crystal, case, method, remark, stable charge with the Fermi level at the VBM of Si [e], stable charge with the Fermi level at the CBM of Si [e]
silicon vacancy (V_Si) in the vicinity of the Si(001)-Al2O3 interface, "3.0 Å into the Si from interface 2, the lower (001) face of Si against Al2O3, at a site bonded to 4 Si", HSE06 hybrid DFT, one site in one model; shallow levels aren't counted; a nearby site is lower; a lower state of another sort isn't counted; includes a wider rearrangement of the stack; a broken-symmetry spin state, 1, -2
near-interface V_O plus F for SiO2 on Si(001) (interface model 3), 0.4 Å into the amorphous SiO2 from interface 1, r2SCAN meta-GGA, one site in one model; shallow levels aren't counted; the passivant doesn't stay bonded at the defect; its rebonding leaves an atom further out short of a bond; its depth differs with its charge, 1, 0.00